transition state of the gas-phase reaction Hf(MeCp)2(CH3)2 + cyclo[OSiH2OSiH2OSiH2] → Hf(OSiH2OSiH2OSiH2CH3)(MeCp)2(CH3), singlet path; second reactant: a molecular model of a siloxane ring of three Si; surface modeled: silica; ωB97X-D3(BJ); Si-C distance (forming bond): 2.36 Å; Mayer's bond order for the nascent silicon-carbon bond: 0.44
S solute at the Σ9 (221)[1$\bar{1}$0] STGB in fcc Rh, interstitial solute, 4.62×10¹⁴ atoms/cm²; r2SCAN meta-GGA; d$_{min}$(S-Rh): 2.26 Å; minimum S-S internuclear distance: 2.69 Å; q$_{Bader}$(S solute): -0.29 e; normal expansion relative to the clean grain boundary: 0.42 Å
vacancy on the O sublattice at the 180° ferroelectric domain wall on (100) in polar orthorhombic (Pca2₁) Hf$_{0.5}$Zr$_{0.5}$O$_2$, tetragonal distortion pattern retained, polar layers in registry, alternating cation planes along [001], q = +2, defect at fractional coordinates (0.25, 0.75, 0.25) of the nonpolar parent, 3-coordinate O site, 51 Å² of wall per defect; HSE06 on r2SCAN+rVV10 geometries (remark: not checked against measurements; the defect changes its form as the wall passes; the periodic cell distorts the wall's potential step; uncorrected for its images' field, which can attract the wall); magnitude of the defect energy difference between the two domains: 0.049 eV
reaction Ru(Me-amd)2(CO)* → Ru(Me-amd)(CO)* + Me-amd* on Ru(10-15), Me-amd: N,N'-dimethylacetamidinate; optB88-vdW//rev-vdW-DF2 (remark: this method puts whole depositions too far uphill); reaction energy at infinite separation of the adsorbed species: -0.59 eV
reaction Mo((CH3)3CN)2(N(CH3)2)2* → Mo(CH3C(CH2)(CH3)N)((CH3)3CN)(N(CH3)2)2* + H* on Mo(110) precovered with 24.0 B per nm², A = 1.75 nm²; RPBE//rev-vdW-DF2 (remark: the search may have missed a lower arrangement of the layer); E$_a$ from the adsorbed reactant: 1.49 eV; energy of the activated complex relative to the reactant in the gas phase: 0.44 eV
NCO neutral loss (YCl$_2$(NCO)⁻ → YCl$_2$⁻, gas phase); ωB97M-V//ωB97X-D3(BJ) (remark: not checked against measurements); 0 K dissociation energy: 5.23 eV
diamond cubic Si (Fd-3m), Au on Si's site next to interstitial H, charge +1, spin 1/2, about C1 symmetry, nucleus: Si with 3 Si at 2.33 to 2.36 Å and 1 Au at 2.49 Å, with the most spin; PBEsol on HSE06 geometries; Voronoi spin population of the atom: 0.178 electrons
NiAl (nickel monoaluminide) (Pm$\bar{3}$m, no. 221), Ir dopant on an Al site ($\mathrm{Ir_{Al}}$); PBEsol + defect scattering theory (remark: not checked against measurements); residual resistivity per atomic percent in the dilute limit: 10.0 μΩ cm per at.%
Al adatom on Al/Au-terminated fluorite AuAl2(110), ideal bulk-truncated surface; DFT (PBEsol) (remark: not checked against measurements; this ideal face wouldn't be stable in equilibrium); E$_f$^eff at 300 °C (relative to stoichiometric bulk): -0.12 eV
amorphous oxide of In and Zn in the atomic ratio 1:1, In atom (bonded to 6 O; 2.57 Å from the defect) at interstitial H (charge -1; as a hydroxyl; nearest metals In at 2.6 Å, In at 2.6 Å, Zn at 2.7 Å, In at 2.7 Å and In at 2.9 Å); r2SCAN meta-GGA (remark: not checked against measurements; a learned potential made the glass; it may ionize in a larger cell; metals trap two of the electrons, and in HSE06 such forms are almost never as stable as charge +1; without the cell's charged background, about 0.2 eV higher per unit of positive charge; with the core hole its sign may differ); initial-state contribution to the In 1s binding energy shift from the average over In atoms in the defect-free film: 0.54 eV; In 1s binding energy shift without final-state effects, relative to the same atom in the absence of the defect: -0.14 eV
amorphous Ga$_2$O$_3$, O atom (bonded to 3 Ga at 1.80 to 2.01 Å), melt-quench model no. 3, without defects; HSE06 on r2SCAN geometries (remark: such values missed their lab check; a learned potential made the glass); C_Q(¹⁷O): 6.05 MHz
isolated neutral F–Ne atom pair, lowest-energy electronic solution found; scalar-relativistic r2SCAN; highest occupied molecular orbital energy at a separation of 0.07 Å: -2.15 eV; highest occupied molecular orbital energy at a separation of 0.1 Å: -2.16 eV; highest occupied molecular orbital energy at a separation of 0.125 Å: -1.42 eV; highest occupied molecular orbital energy at a separation of 0.15 Å: -3.48 eV; highest occupied molecular orbital energy at a separation of 0.2 Å: -8.14 eV; highest occupied molecular orbital energy at a separation of 0.25 Å: -7.25 eV
MnP-type platinum silicide, r2SCAN-optimized geometry with lattice parameters b < a < c; PBEsol + Boltzmann transport with a constant mean free path (remark: not checked against measurements; the lattice has imaginary phonons at 295 K in one or more functionals); three-axis-averaged transverse orbital Δρ/ρ(0) at Bℓ = 100 T nm (ℓ the mean free path): 1.3 %; three-axis-averaged transverse orbital Δρ/ρ(0) at Bℓ = 1000 T nm (ℓ the mean free path): 33 %; longitudinal orbital MR ratio [ρ(B) − ρ(0)]/ρ(0) at Bℓ = 100 T nm, three-axis mean: 0.47 %; longitudinal orbital MR ratio [ρ(B) − ρ(0)]/ρ(0) at Bℓ = 1000 T nm, three-axis mean: 9.5 %
a-HfO$_2$ (6.7 OH/nm²), reaction O-H* + HfCp(NMe2)3 → O-Hf(C5H5)(NMe2)2* + HNMe2 (HfCp(NMe2)3 = (cyclopentadienyl)tris(dimethylamido)hafnium) at a full inhibitor layer of butanoic acid (bound by nPrCOOH + OH* → C4H7O2* + H2O; 5.0 per nm²), 10 Pa gas pressure, 1.19 nm² cell; transition-state theory on optB88-vdW//r2SCAN+rVV10 (remark: not checked against measurements; from a constrained structure, not a true saddle; one patch of a glass that a learned potential made; the final products' energy is unknown; with estimated vibrations); log10 of the site-normalized net reaction rate in s⁻¹ at 150 °C, with competing channels neglected: -102.4; log10 of the site-normalized net reaction rate in s⁻¹ at 250 °C, with competing channels neglected: -84.2; log10 of the site-normalized net reaction rate in s⁻¹ at 350 °C, with competing channels neglected: -71.8
isolated neutral Li–Hf atom pair, ΔE = E$_{pair}$ − ΣE_atom, lowest electronic state identified; scalar-relativistic ωB97M-V (remark: not checked against measurements); V(r = 0.125 Å): 9118.0 eV; V(r = 0.15 Å): 6518.7 eV; V(r = 0.2 Å): 3609.2 eV; V(r = 0.25 Å): 2181.0 eV; V(r = 0.3 Å): 1416.6 eV; V(r = 0.35 Å): 966.9 eV
a-SiOCN (11 at.% H, Si$_{40}$O$_{40}$N$_{18}$C$_{10}$H$_{14}$ supercell), one H2O molecule, lowest-energy site in one cell, centered 2.18 Å from the nearest atom of the pristine glass, shortest contact O–H 2.04 Å; r2SCAN on r2SCAN+rVV10 geometries (remark: not checked against measurements; the glass is a bond-switching model; for the intact gas, which may also react with the glass); insertion energy (from the gas phase, negative when bound): -0.52 eV
electron-induced breakup of a free Ag(C$_2$H$_4$) molecule into atomic silver, the C$_2$H$_4$⁺ cation and 2 outgoing electrons; B2GP-PLYP-D3(BJ)//ωB97X-D3(BJ) (remark: not checked against measurements); thermodynamic energy threshold E$_{thr}$ at 0 K: 10.40 eV
CaCu$_2$Si$_2$ (I4/mmm, no. 139), after r2SCAN structural relaxation; r2SCAN + Boltzmann transport with a constant mean free path (remark: this method missed its lab check); n$_H$(295 K) from the magnitude of the mean Hall coefficient: 9.23 ×10²² cm⁻³; Hall mobility at 295 K normalized to a 1 nm mean free path: 0.549 cm2/V·s
gaseous OCH3⁻, singlet, anion of: methoxy radical; ωB97X-D3(BJ); Hirshfeld charge of the CH$_3$ group: -0.35 e; q$_{Hirshfeld}$(O): -0.65 e
ferroelectric orthorhombic zirconia, Cu interstitial defect ($\mathrm{Cu_{i}}$); r2SCAN meta-GGA (remark: this charge state isn't settled); Q$_{Bader}$(Cu), q = -2: -0.10 e; Q$_{Bader}$(Cu), q = -3: -0.27 e
α-AlF$_3$(01$\bar{1}$2) + 1 AlF$_3$, reaction Al(py)2* + 3 F* → AlF3(py)2(g) (py = pyridine) at the added Al atom (originally bonded to 5 F), cell area 1.92 nm²; ωB97M-V//r2SCAN+rVV10 (remark: not checked against measurements; a state may be metastable; crowded by its periodic images); E$_{des}$ of the etch product: 3.75 eV
bare NiSi(010), in the setting Pnma, whose b is the shortest axis, MoOCl4 adsorbed, 1.13 nm² cell; transition-state theory on rev-vdW-DF2//r2SCAN+rVV10 (remark: not checked against measurements; the slab has a lower form); Arrhenius activation energy for molecular desorption (250 °C): 3.53 eV; decadic logarithm of the molecular desorption rate constant in s⁻¹ at 150 °C: -24.3; decadic logarithm of the molecular desorption rate constant in s⁻¹ at 250 °C: -16.2; decadic logarithm of the molecular desorption rate constant in s⁻¹ at 350 °C: -10.8; decadic logarithm of the molecular desorption rate constant in s⁻¹ at 450 °C: -6.9
Ru2Si (Pnma), Cl on Ru's site, the 4c Ru site whose nearest neighbor is Si at 2.44 Å; r2SCAN + defect scattering theory (remark: not checked against measurements); isotropic average of the dilute-limit defect resistivity per at.%: 66.3 μΩ cm per at.%; specific residual resistivity along the a axis (dilute limit): 88.2 μΩ cm per at.%; b-axis residual resistivity per atomic percent in the dilute limit: 38.5 μΩ cm per at.%; specific residual resistivity along the c axis (dilute limit): 72.2 μΩ cm per at.%
WO$_3$(001) (monoclinic phase, bare surface), ligand transfer O* + NbF5 → O-NbF4* + F*, which hands F to a top W atom (originally bonded to 5 O), cell area 1.08 nm²; r2SCAN+rVV10; ZPE contribution to the adsorption energy of the unreacted adsorbed state: 0.04 eV
Zn–Cl bond scission of ZnCl* to Zn* + Cl* over Co(0001); harmonic transition-state theory on r2SCAN+rVV10//rev-vdW-DF2 (remark: the same calculation in rev-vdW-DF2 missed its lab check on barriers; no saddle was found on the path); decadic logarithm of the forward rate coefficient in s⁻¹ at 200 °C: 10.5; decadic logarithm of the forward rate coefficient in s⁻¹ at 300 °C: 10.9; decadic logarithm of the forward rate coefficient in s⁻¹ at 400 °C: 11.3; log10 of the reverse rate constant in s⁻¹ at 300 °C, per site at unit coverages: 8.9
gas-phase reaction W(NEtMe)6 + H2O → W(NEtMe)5(OH) + HNEtMe; r2SCAN-D4//PBE0-D3(BJ) (remark: not checked against measurements; the barrier from the reactants' complex may be much higher); one-step barrier height in enthalpy at 298 K with respect to the free reactants: 169.2 kJ/mol
gas-phase dissociation PhOMe → OPh + CH3, parent molecule: anisole; r2SCAN-D4//ωB97X-D3(BJ) (remark: not checked against measurements); bond dissociation energy D_0: 2.41 eV
C (Fd-3m), Cu on C's site, charge -1, spin 1, about C2v symmetry, nucleus: C with 4 C at 1.54 to 1.56 Å, 2.86 Å from the atom with the most spin, mean of 2 alike; PBEsol on HSE06 geometries; isotropic ¹³C hyperfine coupling constant: 5.08 MHz; ¹³C anisotropic hyperfine parameter b (A∥ = a + 2b): 0.58 MHz; Voronoi spin population of the atom: 0.009 electrons
amorphous oxide of In and Zn in the atomic ratio 1:3, O atom (bonded to 1 In and 3 Zn; 3.49 Å from the defect) at an O vacancy (charge +2; the missing O was bonded to 1 In and 3 Zn; nearest metals Zn at 2.1 Å, In at 2.2 Å, Zn at 2.3 Å, Zn at 2.4 Å and In at 3.4 Å); r2SCAN meta-GGA (remark: such values missed their lab check; a learned potential made the glass; includes a lasting rearrangement of the glass); C_Q(¹⁷O): 2.56 MHz; EFG tensor asymmetry: 0.54
Mo(CH3C(CH2)(CH3)N) adsorbed on Si-terminated Mo5Si3(110); optB88-vdW//rev-vdW-DF2 (remark: the same calculation in rev-vdW-DF2 missed its lab check); formation energy relative to Mo(s), CH$_4$(g), NH$_3$(g) and H$_2$(g): 3.15 eV
fluorinated monoclinic ZrO2(-111), with 18.0 F per nm², reaction Zr(C2H5)2* + F* + Zn(C2H5)2(g) → Zr(C2H5)3* + ZnF(C2H5)(g) at a top Zr atom (originally bonded to already come out onto the surface, 6.4 Å from its site, and has 6 F), in a rebuilt form of the surface, 1.33 nm² cell; RPBE//r2SCAN+rVV10 (remark: not checked against measurements; includes a rearrangement of the surface; the surface has many rebuilt forms, and lower ones may exist; the surface is metastable, as it has a lower form); reaction energy of the ligand's uptake: 1.04 eV
the gas-phase dissociation Si(tBu)Cl2 → Si(tBu)Cl + Cl; B2GP-PLYP-D3(BJ)//ωB97X-D3(BJ) (remark: not checked against measurements); bond dissociation energy D_0: 3.46 eV